Simulation summary

Calculations on the mercury zinc oxide HgZn3O4 (space group Pmn2_1) with HSE06, on the structure from r²SCANh, of the electrons alone, at long wavelengths yield a refractive index n (HSE06) of 2.160 and a HSE06 birefringence of 0.039.

With HSE06, on the structure from r²SCAN+U, of the electrons alone, at long wavelengths, we obtain for HfV2O6 (space group C2/m) a refractive index n (HSE06) of 2.022 and a HSE06 birefringence of 0.134.

When ZrCaSi2O7 (C2) is measured, the refractive index is 1.736 (gittinsite, at 589 nm). With HSE06, on the structure from r²SCAN+rVV10, of the electrons alone, at long wavelengths, we obtain for ZrCaSi2O7 (space group C2) a refractive index n (HSE06) of 1.747 and a HSE06 birefringence of 0.042.

Calculations on Ba3GaN3 (space group P63/m) with HSE06, on the structure from r²SCAN, of the electrons alone, at long wavelengths yield a refractive index n (HSE06) of 2.415 and a HSE06 birefringence of 0.390.